Calculated properties

Task: estimate the HSE06 on r²SCAN+rVV10 geometries result for non-polar orthorhombic Hf0.5Zr0.5O2 (space group Pbcn) (clamped to the polar phase's (001) plane at -2% biaxial strain, in its own lowest orientation, one quasi-random Hf16Zr16O64 cell) (remark: not checked against measurements).
Answer: calculated E_g 6.3 eV

Q: What does HSE06 on r²SCAN+rVV10 geometries give for polar orthorhombic (Pca21) ZrO2 with Y on 3.12% of the cation sites and Ta on 3.12% of the cation sites (stress-free, one quasi-random Zr30YTaO64 cell, uniform polarization reversal with the polar and spacer layers swapping roles) (remark: the band's highest image may be no saddle; another path to the same state is lower)?
A: The calculated E_g (at the transition state) is 5.9 eV.

Task: estimate the r²SCAN+rVV10 result for the 180° domain wall on (100) in polar orthorhombic (Pca21) ZrO2 (with the tetragonal pattern kept and the polar layers in register, at -1% biaxial strain across the polar axis) (remark: not checked against measurements).
Answer: calculated E_g (of a single domain, on the supercell's k-mesh) 4.4 eV, calculated E_g (with the walls, on the supercell's k-mesh) 4.3 eV, VBM shift relative to a single domain 0.03 eV and conduction band edge energy referenced to the single-domain conduction band edge -0.05 eV

Q: What does optB88-vdW//rev-vdW-DF2 give for O1-cobalt dioxide (remark: has imaginary modes; open d shells are described poorly without a U; on a k-mesh that can miss the band edges)?
A: The calculated E_g is 0.0 eV.

Q: What does HSE06 on r²SCAN+rVV10 geometries give for tetragonal (P42/nmc) HfO2 with uncompensated vacancies on 1.56% of the O sites (clamped to the polar phase's (001) plane at -2% biaxial strain, in its own lowest orientation, Hf32O63 cell) (remark: not checked against measurements)?
A: The calculated E_g (counting any defect levels) is 2.6 eV.

Q: What does HSE06 give for polar orthorhombic (Pca21) HfO2 with N on 3.12% of the anion sites and F on 3.12% of the anion sites (stress-free, Hf32O60N2F2 cell) (remark: not checked against measurements)?
A: The calculated E_g (counting any defect levels) is 5.7 eV.

Task: estimate the DD-PBE0 on r²SCAN+rVV10 geometries result for Sr4Ti3O10 in the Ruddlesden-Popper structure with 4 substitutional Ca on the Sr sublattice per 2-formula-unit cell (lowest arrangement found, stress-free, space group Aea2) (remark: not checked against measurements; the Ruddlesden-Popper cell can't hold tilts that may lower it).
Answer: calculated E_g 3.6 eV

Task: estimate the HSE06 on r²SCAN+rVV10 geometries result for t-phase HfO2 (space group P42/nmc) with 12.5 cation% Ce (clamped to the polar phase's (001) plane at 0% biaxial strain, in its own lowest orientation, one quasi-random Hf28Ce4O64 cell) (remark: not checked against measurements; the tetragonal cell is distorted, and is tetragonal only on average).
Answer: calculated E_g (counting any defect levels) 3.9 eV

Task: estimate the HSE06 on r²SCAN+rVV10 geometries result for Y-doped wurtzite Al0.67Sc0.33N with Y on 4.17% of cation sites (stress-free, one quasi-random Al30Sc16Y2N48 cell) (remark: this method missed its lab check).
Answer: calculated E_g (counting any defect levels) 4.5 eV

Q: What does HSE06 on r²SCAN+rVV10 geometries give for polar orthorhombic (Pca21) ZrO2 with La on 12.5% of the cation sites and Ta on 12.5% of the cation sites (stress-free, one quasi-random Zr24La4Ta4O64 cell, uniform polarization reversal with the polar and spacer layers swapping roles) (remark: the polar phase is strongly distorted)?
A: The calculated E_g (at the transition state) is 5.2 eV.

Task: estimate the HSE06 on r²SCAN+rVV10 geometries result for the Ruddlesden-Popper phase Ca2ZrO4 ((001) film at +2% biaxial strain, space group Pbca) (remark: not checked against measurements).
Answer: calculated E_g 5.4 eV

Q: What does HSE06 on r²SCAN+rVV10 geometries give for a (111)-oriented SrTiO3/CaTiO3 perovskite superlattice (2 and 2 cation planes in turn, stress-free, space group P1) (remark: not checked against measurements)?
A: The calculated E_g is 3.8 eV.

Q: What does LDA give for tetragonal P42/nmc HfO2 with Ba substituting 3.12% of the cation sites and charge-compensating vacancies on 1.56% of the O sites (clamped to the polar phase's (001) plane at -1% biaxial strain, in its own lowest orientation, one quasi-random Hf31BaO63 cell) (remark: not checked against measurements; the tetragonal cell is distorted, and is tetragonal only on average)?
A: The calculated E_g (counting any defect levels) is 4.1 eV.

Q: What does r²SCAN give for polar orthorhombic (Pca21) HfO2 with Cr on 12.5% of the cation sites and compensating vacancies on 3.12% of the O sites (stress-free, one quasi-random Hf28Cr4O62 cell) (remark: not checked against measurements)?
A: The calculated E_g (counting any defect levels) is 2.0 eV.

Q: What does HSE06 on r²SCAN+rVV10 geometries give for polar orthorhombic (Pca21) ZrO2 with Gd on 6.25% of the cation sites and compensating vacancies on 1.56% of the O sites ((001) film at 0% biaxial strain, one quasi-random Zr30Gd2O63 cell, uniform polarization reversal through the tetragonal structure) (remark: 4f levels left out)?
A: The calculated E_g (at the transition state) is 5.3 eV.

Task: estimate the HSE06 result for Yb-doped monoclinic ZrO2 (P21/c) with Yb on 6.25% of cation sites and charge-compensating vacancies on 1.56% of O sites (stress-free, one quasi-random Zr30Yb2O63 cell) (remark: not checked against measurements; 4f levels left out).
Answer: calculated E_g (counting any defect levels) 5.1 eV

Q: What does HSE06 on r²SCAN+rVV10 geometries give for P21/c Hf0.5Zr0.5O2 with 6.25% of the cations replaced by Ge (clamped to the polar phase's (111) plane at +2% biaxial strain, in its own lowest orientation, one quasi-random Hf15Zr15Ge2O64 cell) (remark: not checked against measurements)?
A: The calculated E_g (counting any defect levels) is 5.2 eV.

Task: estimate the HSE06 on r²SCAN+rVV10 geometries result for rutile TiO2 with 2 Al for Ti and 1 O vacancy in 8 formula units (lowest arrangement found, (110) film strained 50% of the way to the lattice of RuO2, space group Cm) (remark: not checked against measurements).
Answer: calculated E_g 3.9 eV

Task: estimate the HSE06 on r²SCAN+rVV10 geometries result for tetragonal P42/nmc HfO2 with Nd substituting 12.5% of the cation sites and charge-compensating vacancies on 3.12% of the O sites (stress-free, one quasi-random Hf28Nd4O62 cell) (remark: not checked against measurements; the tetragonal cell is distorted, and is tetragonal only on average; 4f levels left out).
Answer: calculated E_g (counting any defect levels) 5.8 eV

Q: What does GGA-PBEsol give for Sr-site-substituted SrTiO3 in the perovskite structure (3 Ba per 4 f.u.) (lowest arrangement found, (111) film clamped to the lattice of SrRuO3, space group Pm) (remark: not checked against measurements; for one orientation of the dopants)?
A: The calculated E_g is 2.1 eV.

Q: What does HSE06 on r²SCAN+rVV10 geometries give for Bi-doped monoclinic HfO2 (P21/c) with Bi on 12.5% of cation sites and charge-compensating vacancies on 3.12% of O sites (stress-free, one quasi-random Hf28Bi4O62 cell) (remark: not checked against measurements)?
A: The calculated E_g (counting any defect levels) is 3.6 eV.

Task: estimate the LDA result for AlN:La (layered hexagonal, planarity enforced, 8.33% of cation sites, adjacent (0001) planes filled sequentially) (stress-free, Al44La4N48 cell) (remark: the same calculation in HSE06 missed its lab check).
Answer: calculated E_g (counting any defect levels) 2.1 eV

Q: What does HSE06 on r²SCAN+rVV10 geometries give for perovskite SrTiO3 with 4 Ca for Sr in 8 formula units (one quasi-random cell, (001) film clamped to the lattice of SrVO3, space group Pm) (remark: not checked against measurements; for one orientation of the dopants)?
A: The calculated E_g is 3.7 eV.

Q: What does HSE06 on r²SCAN+rVV10 geometries give for antipolar orthorhombic (Pbca) HfO2 with Y on 12.5% of the cation sites and F on 6.25% of the anion sites (stress-free, one quasi-random Hf28Y4O60F4 cell) (remark: not checked against measurements)?
A: The calculated E_g (counting any defect levels) is 6.0 eV.